Computed values

| crystal | case | functional | remark | result |
|---|---|---|---|---|
| bare Ru(0001) | reaction Hf(OtBu)4 → C16H35HfO4* + H* (by C-H scission; Hf(OtBu)4 = tetrakis(tert-butoxo)hafnium) at a full inhibitor layer of trimethoxy(propyl)silane (bound by Si(nPr)(OMe)3 → SiC6H15O3* + ½ H2; 1.9 per nm²), 1.57 nm² cell | r2SCAN+rVV10 | not checked against measurements; the inhibitors move aside, over an unknown barrier | E(adsorbed products) − E(separated reactants) -0.29 eV |
| a-SiO2 slab with 4.1 surface OH per nm² | reaction [C5H9O2]* + Ru(tmm)(CO)3 → [C5H9O2]Ru(tmm)(CO)2* + CO (Ru(tmm)(CO)3 = tricarbonyl(trimethylenemethane)ruthenium) at a full inhibitor layer of pivalic acid (bound by tBuCOOH + OH* → C5H9O2* + H2O; 2.8 per nm²), less one molecule per cell,, 1.45 nm² cell | ωB97M-V//r2SCAN+rVV10 | not checked against measurements; one patch of a glass that a learned potential made; the slab has a lower form | E(adsorbed products) − E(separated reactants) 0.54 eV; reaction energy from the separated reactants to the separated products 0.77 eV |
| step TiF4* + H* → TiF3* + HF* on Al3Ti(110) with Al termination | - | RPBE//rev-vdW-DF2 | this method puts whole depositions too far uphill | reaction energy for separately adsorbed reactants and products 1.84 eV |
| stepped (0001) surface of 4H-SiC (bilayer step height), all other surface sites capped by H | reaction SiH2(g) → SiH2* (addition to dangling bonds; the Si atom bridges the two sites) at two neighbouring atoms of a step's edge (bare C and bare C), 2.62 nm² cell | RPBE//r2SCAN+rVV10 | not checked against measurements; a structure isn't fully relaxed | energy change on going from the separated reactants to the product -3.54 eV |
| splitting of Al(C2H5)2Cl* into Al(C2H5)Cl* and C2H5* on the Al3Ta(110) surface with aluminum as the outermost layer | - | RPBE//rev-vdW-DF2 | this method puts whole depositions too far uphill | reaction energy for separately adsorbed reactants and products 0.00 eV |
| OSG (SiCOH) with one methyl group per Si atom (modeled as Si22C22O33H66) | reaction Si-O + NH3 → Si-NH2 + H-O of one molecule with one Si-O bond, at one 1.63 Å bond picked for a low transition state, with the attacked Si bonded to 3 O and 1 C, and the leaving O to 2 Si at an angle of 140° to the bond | PBE0-D3(BJ) on r2SCAN+rVV10 geometries | the same calculation in r2SCAN+rVV10 missed its lab check on reaction energies; the glass is a bond-switching model | reaction energy relative to the gas-phase molecule and the pristine glass (negative = exothermic) 0.30 eV |
| WO3* → WO2* + O* on W(110) | - | rev-vdW-DF2 | this method puts whole depositions too far uphill | reaction energy for separately adsorbed reactants and products -1.05 eV |
| porous methylated silica glass (SiCOH) containing two CH3 groups per three Si (modeled by Si27C18O45H54) | reaction Si-CH3 + H2O → Si-OH + CH4 of one molecule with one Si-CH3 bond, at one 1.84 Å bond picked for a low product, with the attacked Si bonded to 3 O and 1 C, and the leaving C to 3 H and 1 Si at angles of 110°, 111° and 111° to the bond | rev-vdW-DF2 on r2SCAN+rVV10 geometries | the same calculation in r2SCAN+rVV10 missed its lab check on reaction energies; the glass is a bond-switching model | reaction energy E_rxn (w.r.t. the isolated molecule and bare glass, by-product outgassed, negative if downhill) -1.17 eV |
| fragmentation of surface-bound SiI into adsorbed I and Si atoms on the Ni-terminated (100) facet of δ-Ni2Si (Miller indices for b < a < c) | - | rev-vdW-DF2 | not checked against measurements; a bond is so stretched that an adsorbate may be little more than its pieces; the surface itself rearranges | reaction energy for separately adsorbed reactants and products -0.52 eV |
| β-Si3N4(0001) with 6.0 OH and 6.0 NH per nm² | reaction N-H* + Ru(dmpd)2 → N-Ru(dmpd)* + Hdmpd (Ru(dmpd)2 = bis(2,4-dimethylpentadienyl)ruthenium), 1.50 nm² cell | rev-vdW-DF2//r2SCAN+rVV10 | not checked against measurements; the slab has a lower form | E(adsorbed products) − E(separated reactants) 0.49 eV; reaction energy from the separated reactants to the separated products 1.04 eV; energy of desorption of the volatile product 0.55 eV |
| step NH2* + O* → NH* + OH* on NbSi2(10-12) with Si termination | - | rev-vdW-DF2 | not checked against measurements; the surface itself rearranges | reaction energy for separately adsorbed reactants and products 0.45 eV |
| formation of CCCC* and C2* from open-chain C6* on CoAl(110) terminated with both Al and Co atoms | chain-C6: a chain of bare carbon atoms | optB88-vdW//rev-vdW-DF2 | not checked against measurements; the program warned about an electronic state | reaction energy for separately adsorbed reactants and products 0.08 eV |